Calculated properties

compound & symmetry & case & method & remark & result \\
\hline
MgCd2Sn & P4/mmm & - & rev-vdW-DF2 & doubtful: it includes the strain energy of another functional's geometry & formation energy 0.0 eV per atom \\
Ba$_{2}$NbO$_{6}$Zr & Fm$\bar{3}$m & - & optB88-vdW & - & density of states within about 0.2 eV of the Fermi level 0.224 states/eV per atom \\
AlCTa$_{2}$ MAX phase & P6$_{3}$/mmc & -2% biaxial strain in the (11-20) plane & r2SCAN meta-GGA & - & lowest optical phonon at the zone centre (negative if imaginary) 69.75 cm⁻¹ \\
AlGaInP$_{3}$ & Cc & - & r2SCAN meta-GGA & - & static dielectric constant 11 \\
Ge$_{4}$S$_{5}$Se$_{3}$ & Pm & on the lattice of Pt4S5Se3 & r2SCAN+D3(BJ) & without LO-TO splitting & highest zone-center phonon frequency 355 cm⁻¹ \\
CuFe$_{3}$ & I4/mmm & - & TM & - & density of states within about 0.2 eV of the Fermi level 0.801 states/eV per atom; mean Fermi velocity 3.264 10⁵ m/s; spin polarisation near the Fermi level -56.69 %; largest spin moment on one atom 2.641 μB \\
H$_{6}$OsTh & R$\bar{3}$m & +1% biaxial strain in the (10-10) plane & MS-B86bl & - & volume 9 Å³ per atom \\
RhRu$_{7}$ & Fm$\bar{3}$m & - & DFT (PBEsol) & - & electron-phonon coupling constant λ 0.660; electrons' mean free path at 300 K 5.923 nm \\
Al$_{3}$Ru$_{2}$ & I4/mmm & -2% uniaxial strain along [100] & r2SCAN meta-GGA & - & lowest optical phonon at the zone centre (negative if imaginary) 149.6 cm⁻¹ \\
AuBiMg & F$\bar{4}$3m & at 3 GPa & HSE03 & - & density of states within about 0.2 eV of the Fermi level 0.205 states/eV per atom; mean Fermi velocity 9.016 10⁵ m/s \\
Eu2O2Se & P-3m1 & -2% uniaxial strain along [11-20] & SevenNet-l3i5 (machine-learned potential) & without LO-TO splitting & highest zone-center phonon frequency 365 cm⁻¹ \\
ScCu4Ga & F-43m & - & DFT (PBEsol) & - & lowest optical phonon at the zone centre (negative if imaginary) 82.12 cm⁻¹ \\
Cs$_{2}$IN$_{3}$ & P4/mbm & - & SevenNet-l3i5 (machine-learned potential) & - & elastic constant C44 4.76 GPa; Poisson's ratio (Hill average) 0.298; longitudinal speed of sound in a polycrystal 2.414 km/s; transverse speed of sound in a polycrystal 1.295 km/s; elastic Debye temperature 136.0 K \\
AlCu$_{4}$Y & F$\bar{4}$3m & - & r2SCAN meta-GGA & - & density of states within about 0.2 eV of the Fermi level 0.112 states/eV per atom \\
Al$_{3}$AsInN$_{3}$ & Pm & at 4 GPa & DFT (PBEsol) & - & volume 14 Å³ per atom \\
HfTaCSb & P-6m2 & - & PET-OMat-S (machine-learned potential) & - & bulk modulus 157 GPa \\
Ga$_{4}$P$_{3}$Sb & Amm2 & - & optB86b-vdW & doubtful: it includes the strain energy of another functional's geometry & formation energy -0.3 eV per atom \\
F$_{6}$HfInNa & P312 & - & PET-MAD-S 1.6 (machine-learned potential) & - & bulk modulus 25 GPa \\
CsO$_{3}$RbSn$_{2}$ & R$\bar{3}$m & -0.8% biaxial strain in the (10-10) plane & r2SCAN meta-GGA & - & energy relative to the unstrained cell 0.586 meV/atom; mean in-plane stress, positive in tension -0.473 GPa \\
AsBaPd & P$\bar{6}$m2 & - & DFT-LDA & - & bulk modulus 74 GPa \\
F$_{4}$Pb & I4$_{1}$/amd & - & r2SCAN meta-GGA & - & computed smallest direct gap 2.303 eV \\
CaCdO$_{8}$Sn$_{3}$ & Cm & - & r2SCAN meta-GGA & - & density 5.941 g/cm³; mean distance to the nearest neighbour 2.090 Å; lattice constant a 11.19 Å; lattice constant b 6.335 Å; lattice constant c 5.343 Å; β of the conventional cell 110.0 ° \\
AlPt & C2/m & - & DFT-LDA & - & density of states within about 0.2 eV of the Fermi level 0.192 states/eV per atom; mean Fermi velocity 7.629 10⁵ m/s; Drude plasma energy (mean over directions) 4.905 eV; resistivity times mean free path, ρλ (mean over directions) 18.31 10⁻¹⁶ Ω m² \\
BSe & P$\bar{3}$m1 & - & r2SCAN+D3(BJ) & - & volume 16 Å³ per atom \\
Nb2MoAl & P42/mmc & on the lattice of V2MoAl & DFT (PBEsol) & - & resistivity at 300 K 61 μΩ cm \\
Ge$_{7}$Si & P$\bar{4}$m2 & -3% uniaxial strain along [110], other dimensions held & GFN1-xTB (tight binding) & without LO-TO splitting & highest zone-center phonon frequency 333 cm⁻¹ \\
Ru$_{3}$TaTi$_{2}$ & P4/mmm & - & HSE06 hybrid DFT & - & density of states within about 0.2 eV of the Fermi level 0.273 states/eV per atom \\
CdGeNa$_{2}$Se$_{2}$Te$_{2}$ & C2 & - & optPBE-vdW & - & computed smallest direct gap 0.587 eV \\
KRhSe$_{2}$ & R3m & +1.5% biaxial strain in the (0001) plane & rev-vdW-DF2 & - & volume 24 Å³ per atom \\
Cu$_{3}$Hf & Pm$\bar{3}$m & - & optB88-vdW & without LO-TO splitting & highest zone-center phonon frequency 178 cm⁻¹ \\
Ir$_{4}$La$_{2}$Nb$_{3}$Ta & C222 & - & HSE06 hybrid DFT & - & density of states within about 0.2 eV of the Fermi level 0.536 states/eV per atom \\
BeMgTe$_{3}$Zn & P3m1 & - & PET-MAD-S 1.6 (machine-learned potential) & - & elastic constant C44 16.39 GPa; Poisson's ratio (Hill average) 0.292; longitudinal speed of sound in a polycrystal 3.902 km/s; transverse speed of sound in a polycrystal 2.115 km/s; elastic Debye temperature 231.1 K \\